First-principles data

| crystal | symmetry | theory | remark | magnetic moment per atom [Bohr magnetons per atom] |
|---|---|---|---|---|
| alpha-SnSe | Pnma | vdW-DF-cx | - | 0.00 |
| MnFe₂OsPt₂ | P4/mmm | PBE | - | 0.00 |
| Li₃Fe₂O₅ | C2 | r²SCAN+U | - | 0.40 |
| ordered W₀.₅Mo₀.₅ | Fd3̄m | r2SCAN | - | 0.00 |
| Sc₅FeGe₂ | Cmcm | PBEsol | - | 0.00 |
| NaMgF₃ | Cmcm | HSE06 | - | 0.00 |
| CrAsS | P2₁3 | r²SCAN+rVV10 | - | 1.00 |
| Li₃Ge₂Si₄N₉ | Cm | r2SCAN | - | 0.00 |
| Cu₁₃Ti₅Se₁₆ | I4̄ | r²SCAN+rVV10 | the magnetic order is undecided | 0.03 |
| Li₈GaGe | R3̄m | r2SCAN | - | 0.00 |
| KLi₂LaAs₂ | P3̄m1 | r2SCAN | - | 0.00 |
| ScNbSe₂I₅ | F222 | r²SCAN+D4 | - | 0.00 |
| CsCoO₂ | C2/c | r²SCAN+U+rVV10 | - | 0.00 |
| Fe₃Cl₈ | P3̄ | r²SCAN+U+rVV10 | - | 0.55 |
| TiNbMo | Fmm2 | PBE | - | 0.00 |
| ordered ThSe₁.₅S₀.₅ | P6̄2m | r²SCAN+rVV10 | - | 0.00 |